With v2-sregTM, we obtain for a neutral Hf vacancy (6-fold site) in Hf3B2Bi (P63/mmc) (36-atom cell) a density of states within about 0.4 eV of the Fermi level of 0.471 states/eV per atom.